Calculated properties

Crystal & Space group & Functional & Computed smallest direct gap [eV] \\
\hline
Sc$_{4}$ZnMgSe$_{8}$ & F-43m, No. 216 & r²SCAN & 0.964 \\